DFT results

1. palladium (space group No. 225), Ag solute substituting for Pd at the edge dislocation with Burgers vector 1/2⟨110⟩, Burgers vector 1/2⟨110⟩, line along ⟨112⟩, glide plane (111), one defect per 9.5 Å of line: RPBE on PBEsol geometries (remark: the same calculation in r2SCAN missed its lab check) dislocation binding energy Eb (Eb > 0 means attraction) 0.13 eV
2. bare, unpassivated (-111) surface of the monoclinic polymorph of ZrO2, surface Zr atom (bonded to 6 O, and to F of the adsorbate; 1.4 Å below the adsorbate-free surface's top heavy atom) beside intact adsorbed hexafluoroacetylacetone (enol), coverage 0.75 per nm²: r²SCAN+rVV10 (remark: at best metastable, as a reacted form is lower) shortest Zr–O bond 2.05 Å, maximum Zr–O bond length 2.15 Å, interatomic distance of the Zr-F bond (substrate to adsorbate) 2.47 Å
3. wurtzite-structure Al0.67Sc0.33N with 18.8% cation-site occupancy by silicon and 6.25% charge-compensating metal-site vacancies, stress-free, one quasi-random Al20Sc16Si9N48 cell: r²SCAN+rVV10 (remark: this method missed its lab check) kt² 20.5 %
4. reaction NbFCl2⁺(g) → NbFCl⁺(g) + Cl(g): ωB97M-V//ωB97X-D3(BJ) (remark: not checked against measurements) dissociation energy D_0 4.13 eV
5. InAs (F-43m) with 6.25% of the In atoms replaced by Cd (1.1×10²¹ cm⁻³), periodic array of neutral dopants, at the undoped r2SCAN+rVV10 lattice, no spin-orbit coupling: TASK on r²SCAN geometries (remark: the same calculation in HSE06 missed its lab check) theoretical Δ(EC − EV) of the pristine host with the same density p of jellium-compensated holes 0.024 eV, blue shift of the absorption edge of the undoped host at the same hole concentration in jellium 0.595 eV, hole optical mass in the jellium-doped pure host at equal carrier density 0.490 m₀, unscreened free-carrier plasma energy of the dopant-free host under p-type jellium doping to the same carrier concentration 1.77 eV
6. an isolated pair of neutral Fe and I atoms, lowest electronic state found, relative to the separate atoms: scalar-relativistic CCSD(T) (remark: not checked against measurements) V(r = 1.1 Å) 106.1 eV, V(r = 1.3 Å) 45.45 eV, V(r = 1.4 Å) 29.05 eV, V(r = 1.5 Å) 18.30 eV, V(r = 1.6 Å) 11.14 eV, V(r = 1.8 Å) 3.150 eV
7. one N atom replacing one O atom in amorphous In-Ga oxide (In:Ga atomic ratio 1:2), at an O site originally bonded to Ga at 1.82 Å, In at 2.10 Å, In at 2.21 Å: r2SCAN (remark: a learned potential made the glass; not checked against measurements, and a related check on crystals missed; a single hole may be bound too weakly; one site in one model) defect correlation energy U_eff 0.91 eV
8. Si0.5Ge0.5(100)-(2×1) with Cl-capped dimers (one Cl per dimer atom) and adsorbed BCl3, coverage 0.82 per nm², intact: RPBE-D3//r²SCAN+rVV10 (remark: not checked against measurements; one random arrangement of the alloy) adsorption energy (negative if bound) -0.22 eV